Computed values

We ran r2SCAN on MgCsH$_{3}$(10-14) surface [R-3m] (terminated by half a plane of Mg$_{2}$H$_{2}$ over 2 H) and found that its change in distance of the outermost Mg atoms from the slab midplane on relaxation is 0.02 Å and its change in distance of the outermost H atoms from the slab midplane on relaxation is 0.72 Å.